| compound | space group | theory | elastic constant C13 [GPa] | elastic constant C33 [GPa] | elastic constant C44 [GPa] | largest spin moment on one atom [μB] | Poisson's ratio (Hill average) | longitudinal speed of sound in a polycrystal [km/s] |
|---|---|---|---|---|---|---|---|---|
| Co₃Fe₂Ge | P3̄m1, trigonal | DFT-PBEsol | 125.9 | 380.9 | 74.03 | 2.771 | 0.315 | 6.018 |